Computed values

[PBEsol] orthorhombic SrPb2BaHF7 [No. 38]: average distance from Pb to its 8 nearest neighbors = 2.551 Å